Simulation summary

With SevenNet-l3i5 (machine-learned potential), we obtain for the (100) face of O$_{6}$Pb$_{2}$SnTi [I4/m] (11.4 Å slab) a surface energy σ of 0.75 J/m^2.

With DFT-r2SCAN, we obtain for the (001) face of elemental chromium [Im$\bar{3}$m] (7.0 Å slab) (remark: doubtful: it includes the strain energy of another functional's geometry) a surface energy σ of 4.05 J/m^2. Experiment gives Cr (bcc, Im-3m) a mean surface energy of 2.32 J/m² (best value, extrapolated to 0 K).

With MACE-MPA-0 (machine-learned potential), we obtain for the (10$\bar{1}$0) face of hafnium(IV) silicate [P6$_{3}$mc] (5.1 Å slab) a surface energy σ of 0.37 J/m^2.

With DFT-PBEsol, we obtain for the (001) face of molybdenum tetraphosphide [C2/c] (5.4 Å slab) a surface energy σ of 1.22 J/m^2.

With DFT-r2SCAN, we obtain for the (10$\bar{1}$0) face of HfN$_{3}$Zr$_{2}$ [P$\bar{3}$m1] (8.4 Å slab) (remark: doubtful: it includes the strain energy of another functional's geometry) a surface energy σ of 2.56 J/m^2.

Calculations on the (100) face of NiSi$_{2}$Ti [Pmn2$_{1}$] (3.8 Å slab) with DFT-r2SCAN (remark: doubtful: it includes the strain energy of another functional's geometry) yield a surface energy σ of 1.58 J/m^2.

With DFT-PBEsol, we obtain for the (11-20) surface of CuPt-ordered InAlP2 [R3m] (8.1 Å film) (remark: doubtful: it includes the strain energy of another functional's geometry) a surface energy σ of 0.77 J/m^2.

With DFT-PBE, we obtain for the (010) face of ordered Na$_{0.5}$Li$_{0.5}$AlO$_{2}$ [C2/m] (7.1 Å slab) (remark: doubtful: it includes the strain energy of another functional's geometry) a surface energy σ of 1.71 J/m^2.